Simulation summary

1. NiFrBr3 in P63/mmc, no. 194, neutral Fr_i defect, cell size N_atoms = 30: HSE03 calculated largest gap near EF 2.170 eV, calculated E_gap (HOMO-LUMO) 0.000 eV, total spin moment ms of the cell 11 μB, maximum atom-resolved spin moment 1.640 μB
2. Ta5B2Si in Fmmm, Sn substituting for Si, 1 in 4: MACE-MPA-0 (machine-learned potential) substitution energy 2.91 eV